First-principles data

formula & symmetry & theory & result \\
\hline
intermetallic La₂MgGa & Cmcm & r2SCAN meta-GGA & 5d-projected electron count per La site in the occupied bands 2.4; normalized first moment of the occupied La 5d projected density of states about EF -1.32 eV; 4f-projected electron count per La site in the occupied bands 0.1; normalized first moment of the occupied La 4f projected density of states about EF -0.87 eV; 4s-projected electron count per Ga site in the occupied bands 1.3; normalized first moment of the occupied Ga 4s projected density of states about EF -6.08 eV \\
intermetallic Ta₄WRu₃ & I4/mmm & r2SCAN meta-GGA & ε″ (interband, 0.5 eV) 89; ε″ (interband, 0.75 eV) 37; ε″ (interband, 1 eV) 23; ε″ (interband, 1.25 eV) 21; ε″ (interband, 1.5 eV) 23; ε″ (interband, 2 eV) 29 \\
Ti2MnFeIr2Ga2 & P-4m2 & r2SCAN meta-GGA & magnetization 0.33 T; spin polarization P at the Fermi energy 4 % \\
HfMnIr2 & P4/mmm & r2SCAN meta-GGA & total DOS at the Fermi energy calculated with SOC 0.30 per eV per atom; cohesive energy with SOC 6.34 eV per atom \\
antifluorite disodium selenide & - & r2SCAN+rVV10 shifted to the HSE06 gap & lowest photon energy with direct absorption coefficient α_dir ≥ 10 μm⁻¹ 3.85 eV; coefficient of direct absorption for 589 nm light 0.00 per μm; theoretical maximum power conversion efficiency of a 0.5 μm thick solar cell from direct absorption 3.9 % \\
barium zinc indium germanide (Ba₂Zn₃InGe₄) & P4̄m2 & r2SCAN meta-GGA & elastic stiffness C11 90.9 GPa; elastic stiffness C12 50.0 GPa; elastic stiffness C13 32.8 GPa; elastic stiffness C33 105 GPa; elastic stiffness C44 44.8 GPa; elastic stiffness C66 34.2 GPa \\
YNiGa2Al4 & P4/mmm & r2SCAN meta-GGA & C_abs/V of a small sphere in water (400–700 nm) 11 μm²/μm³; C_abs/V of a small sphere in water (700–1350 nm) 5.2 μm²/μm³ \\
rubidium thorium fluoride (Rb₂ThF₇) & C2/c & r2SCAN meta-GGA & average volume per atom 16.8 Å³ per atom \\